Calculated properties

When Ga13SbAs7P7 (space group R3) is calculated with HSE06, the magnetic moment per atom is 0.0 Bohr magnetons per atom.

We ran HSE06 on YRhWO6 (space group Pna21) and found that its theoretical energy band gap is 2.5 eV.